First-principles data

Q: What does r²SCAN give for Sn migration by the interstitial mechanism in HfO2 in Pca21 (path: the lowest for long-range travel along one line, charge +4) (remark: depends on the cell's size; not checked against measurements)?
A: The migration energy E_m at ΔV/V_0 = -1.5% (hydrostatic) is 2.551 eV, the migration energy E_m at ΔV/V_0 = +1.5% (hydrostatic) is 2.626 eV, the E_m at -2% biaxial (001) in-plane strain is 2.447 eV, the E_m at +2% biaxial (001) in-plane strain is 2.618 eV, the migration barrier E_m, uniaxially stressed along [100] to -1% strain is 2.571 eV and the migration barrier E_m, uniaxially stressed along [100] to +1% strain is 2.608 eV.

Task: estimate the r²SCAN result for vacancy-mediated nitrogen diffusion on the phosphorus sublattice in indium phosphide (InP) (path: the lowest for long-range travel, charge +1) (remark: a rival form or path lies close; this method missed its lab check).
Answer: migration energy E_m at ΔV/V_0 = -1.5% (hydrostatic) 2.588 eV, migration energy E_m at ΔV/V_0 = +1.5% (hydrostatic) 2.459 eV, migration energy at -2% biaxial strain in the (001) plane for the most favorable orientation 2.591 eV, migration energy at +2% biaxial strain in the (001) plane for the most favorable orientation 2.509 eV, migration energy at -1% strain under uniaxial stress along [110], most favorable orientation 2.542 eV and migration energy at +1% strain under uniaxial stress along [110], most favorable orientation 2.473 eV